First-principles data

Pd6Au5In (P2/m) by rev-vdW-DF2 (remark: doubtful: it includes the strain energy of another functional's geometry) → formation enthalpy -0.19 eV per atom
KNaNb$_2$O$_6$ (Pmm2) by PBEsol → formation enthalpy -2.62 eV per atom
Pb$_4$GeSTe$_4$ (I4mm) by SevenNet-0 (machine-learned potential) → formation enthalpy -0.36 eV per atom
YbPd$_3$B$_2$ (P6/mmm) by SG4 → formation enthalpy -0.50 eV per atom
SnSeTe (P3m1) by LDA (remark: doubtful: it includes the strain energy of another functional's geometry) → formation enthalpy -0.18 eV per atom
LaAu2AgGa2 (P-3m1) by r²SCAN → formation enthalpy -0.58 eV per atom
Sn3Sb (I-42d) by HSE06 (remark: doubtful: it includes the strain energy of another functional's geometry) → formation enthalpy 0.10 eV per atom
FePtNi$_4$ (C2/m) by MACE-MPA-0 (machine-learned potential) → formation enthalpy -0.11 eV per atom
GaTlF6 (R-3) by TM (remark: doubtful: it includes the strain energy of another functional's geometry) → formation enthalpy -2.29 eV per atom
Fe3CoPt2 (C2/m) by SevenNet-0 (machine-learned potential) → formation enthalpy -0.15 eV per atom
InGa$_2$NAsP (Pm) by SevenNet-0 (machine-learned potential) → formation enthalpy -0.18 eV per atom
C$_{10}$H$_{34}$N$_4$Rb$_2$O$_{22}$P$_4$ (P$\bar{1}$) by LDA (remark: doubtful: it includes the strain energy of another functional's geometry) → formation enthalpy -1.14 eV per atom
CdZnSi2O6 (P3m1) by HSE06 (remark: doubtful: it includes the strain energy of another functional's geometry) → formation enthalpy -1.67 eV per atom
HfTa$_3$Zr$_4$ (Cmmm) by HSE06 (remark: doubtful: it includes the strain energy of another functional's geometry) → formation enthalpy 0.23 eV per atom
Fe$_3$Ni$_4$Si (I4/mmm) by PBEsol → formation enthalpy -0.21 eV per atom
In$_7$P$_4$Sb$_3$ (R3m) by r²SCAN → formation enthalpy -0.25 eV per atom
Mg$_4$LaIn$_3$ (P4/mmm) by r2SCAN+SOC → formation enthalpy -0.32 eV per atom
VPd$_6$In (P4/mmm) by MACE-MPA-0 (machine-learned potential) → formation enthalpy -0.38 eV per atom
Sr2RhMnN (P4/mmm) by r²SCAN → formation enthalpy -0.24 eV per atom
Hg$_5$ZnS$_2$Te$_4$ (Cm) by PBEsol → formation enthalpy -0.19 eV per atom
Ta$_4$W$_3$Ru (C2/m) by MACE-MPA-0 (machine-learned potential) → formation enthalpy -0.20 eV per atom
BiTaO$_4$ (Cmc2$_1$) by MACE-MPA-0+D3(BJ) (machine-learned potential) → formation enthalpy -2.45 eV per atom
MoPt3 (Pmmm) by vdW-DF → formation enthalpy -0.25 eV per atom
Pd$_5$Al (Cmmm) by r2SCAN+SOC (remark: doubtful: it includes the strain energy of another functional's geometry) → formation enthalpy -0.44 eV per atom